Crystal & Space group & Method & Magnetization M [Bohr magnetons per atom] \\
\hline
tetragonal MnN₂Si & I4̄2d & DFT-r2SCAN & 0.00 \\